First-principles data

- V6GaAs [F4132]: r2SCAN+rVV10 density 7.10 g/cc, formation energy ΔEcp relative to the most competing phases 28 meV per atom, cohesive energy Ec 4.83 eV per atom, DOS at the Fermi level 1.34 per eV per atom
- MgK2Te4 [I-42d, no. 122]: r2SCAN+rVV10 density 3.68 g/cc, formation energy ΔEcp relative to the most competing phases 67 meV per atom, cohesive energy Ec 2.80 eV per atom